crystal; symmetry; theory; resistivity–mean free path product along the worst axis [×10⁻¹⁶ Ω m²]
Nb2CuC; P63/mmc; r²SCAN; 12.6